First-principles data

CsLaIn2I6 in R3, +1.6% biaxial strain in the (0001) plane by HSE06 hybrid DFT → calculated E_g^dir 3.256 eV
orthorhombic CdBe2STe2 in No. 21 by rSCAN → calculated E_g^dir 0.934 eV
monoclinic dilead trioxide in No. 14, +3% uniaxial strain along [100], other dimensions held by r²SCAN+rVV10 → calculated E_g^dir 1.506 eV
rhombohedral InGaCdO4 in No. 160, on the lattice of InGaZnO4 by GW (G0W0@r²SCAN) → calculated E_g^dir 2.630 eV